Simulation summary

Formula; Method; Valence band offset of the film with respect to the substrate [eV]; Conduction band offset of the film with respect to the substrate [eV]
Ba2ZnAs2(010) [Ibam] with a RbBr(100) [Fm-3m] overlayer; r²SCAN+rVV10 with HSE06 band edges; -3.89; 0.351